First-principles data

silicon-XII was studied in PET-OMat-S (machine-learned potential), where its energy relative to the lonsdaleite phase equals 163.8 meV per atom.